Calculated properties

According to PBE, a L12 VPt3(111) slab (9.1 Å film) has an average nearest-neighbor distance of 2.632 Å, a film thickness measured between the outermost atomic centers of 6.809 Å and a shortest interatomic distance of 2.590 Å.

According to r2SCAN+rVV10, epsilon-indium sulfide has a Hill shear modulus of 28.09 GPa, a Hill-averaged Young's modulus of 76.01 GPa, a C11 of 135.8 GPa, a C12 of 77.14 GPa, a C13 of 57.81 GPa and a C33 of 123.0 GPa.

According to r2SCAN+rVV10, a neutral S-on-Se antisite in trigonal ordered HfS1.5Se0.5 in P3m1 (24-atom cell) (remark: doubtful) has an electronic density of states near the Fermi level (within about 0.4 eV) of 0.090 states/eV per atom.

According to PBE+D3, the (001) surface of Hg3O2Cl2 in P21/c (9.6 Å film) (remark: doubtful: it includes the strain energy of another functional's geometry) has a specific surface energy of 0.37 J m⁻².

At the HSE06@PBE level, a freestanding sheet of trigonal MgBrI in P3m1 (3 layers) shows a computed band gap of 4.24 eV.

At the PBEsol level, a neutral K vacancy in hexagonal KSnP in P63mc (24-atom cell, from the pure elements) shows a ΔEf of 1.74 eV.

At the PBE level, Si2GeSn in R3m (remark: doubtful) shows an electronic density of states near the Fermi level (within about 0.2 eV) of 0.058 states/eV per atom.

At the PBEsol level, a trigonal ordered PbS0.5Se0.5(11-20) slab in P3m1 (5.0 Å film) shows an average nearest-neighbor distance of 2.739 Å, a film thickness measured between the outermost atomic centers of 2.640 Å and a shortest interatomic distance of 2.707 Å.